First-principles data

WMo3N2 in Imm2, (100) surface, 8.4 Å film by PBEsol => workfunction 4.12 eV
C54 TiSi2 (100), slab thickness = 4.8 Å by PBE (remark: doubtful: it includes the strain energy of another functional's geometry) => surface energy σ 1.99 J/m^2
SiSSe in P3m1 by PBEsol+D3(BJ) => directionally averaged hole effective mass (harmonic mean) 0.518 m_0
FePd in R-3m by PET-OMat-S (machine-learned potential) => elastic constant C44 60.33 GPa, Poisson's ratio (Hill) 0.327, polycrystalline longitudinal sound velocity 4.984 km s⁻¹, shear sound speed (polycrystalline) 2.528 km s⁻¹, θ_D from elastic constants 351.0 K
Zr2Au in I4/mmm by r2SCAN => electronic DOS in a window of about ±0.4 eV centered on the Fermi energy 0.595 states/eV per atom
InGaSeTe in P-6m2, Si replacing Ga, 12.5% Si doping by PBE+D3(BJ) => cell length a 4.051 Å, c-axis length 16.67 Å, doped-site bond distance d_avg, averaged over the 4 nearest neighbours 2.569 Å, ΔV/V (per-atom volumes) -0.040 %
body-centered cubic Nb, neutral vacancy, relative to the pure elements, supercell of 32 atoms by rSCAN (remark: doubtful: it includes the strain energy of another functional's geometry) => formation energy 2.61 eV [experimental value: Nb (bcc, Im-3m): vacancy formation energy 2.6 eV (positron annihilation)]
Al3NO3 in R-3m, neutral N vacancy defect, 56-atom supercell by HSE06@PBE => theoretical largest E_g near the Fermi energy 2.965 eV, theoretical E_gap (HOMO-LUMO) 1.170 eV, net μ_spin per cell 1 Bohr magnetons, largest local spin magnetic moment μ_spin 0.179 Bohr magnetons
Ag2CuSn (100) in P21/m, slab thickness = 4.9 Å by MACE-MPA-0 (machine-learned potential) => surface energy σ 0.60 J/m^2
Mg2PtSi, (10-10)-oriented slab, thickness ≈ 7 Å, indices referred to the ordered cell, Ag substituted for the outermost Mg by PBEsol => theoretical bandgap 0.00 eV
alpha-Si3N4 in P31c, Ga substituting for Si (site 2 of 2), 1 in 12 by SCAN (remark: doubtful: it includes the strain energy of another functional's geometry) => substitution energy E_sub 4.00 eV
ordered Sn0.5Ge0.5O2 (001) in I41/a, slab thickness = 5.4 Å by rigid-ion Morse (force field) => surface energy σ 1.04 J/m^2